Simulation summary

intermetallic HfVZn₂ (space group R3m) by r2SCAN meta-GGA => ρ_calc 9.61 g cm⁻³, decomposition energy (negative if stable) 12 meV per atom, atomization energy per atom 3.70 eV per atom, electronic density of states at the Fermi level N(EF) 0.49 per eV per atom